With rev-vdW-DF2, we obtain for the reaction (CH3)2NNH2* → N(CH3)2* + NH2* on Rh(111) precovered with 1.3 hfac per nm² (1.57 nm² cell, hfac: hexafluoroacetylacetonate) (remark: this method missed its lab check on clean surfaces' barriers; any barrier to entering the layer is left out) an ETS − E(gas-phase reactant) of -1.58 eV.

Calculations on the reaction Ru(acac)2(CO)2* → Ru(acac)2(CO)* + CO* on Ru(0001) precovered with 5.7 CO per nm² (1.59 nm² cell, acac: acetylacetonate) with rev-vdW-DF2 (remark: this method missed its lab check on clean surfaces' barriers; any barrier to entering the layer is left out) yield an ETS − E(gas-phase reactant) of -2.61 eV.